First-principles data

RbFeTlF6 (space group Imma) by PBE+U → E_f -2.57 eV/atom
orthorhombic Ca4Cr6MoO16 (space group Fmm2) by PBE+U → E_f -2.38 eV/atom
trigonal WReS3Se (space group P3m1) by DFT (PBE) (remark: doubtful: it includes the strain energy of another functional's geometry) → E_f -0.48 eV/atom
Pb3CdTe4 (space group I4/mmm) by r2SCAN meta-GGA → E_f -0.46 eV/atom
hexagonal RuIrGe (space group P63/mmc) by PW91 → E_f 0.04 eV/atom
cubic Mn2PdAu (space group Fm-3m) by DFT-LDA (remark: not the ground state) → E_f 0.23 eV/atom
tetragonal ScMn2AlAs (space group I4mm) by SevenNet-0 (machine-learned potential) → E_f -0.45 eV/atom
orthorhombic W2MoSi6 (space group Fmmm) by DFT-LDA (remark: doubtful: it includes the strain energy of another functional's geometry) → E_f -0.46 eV/atom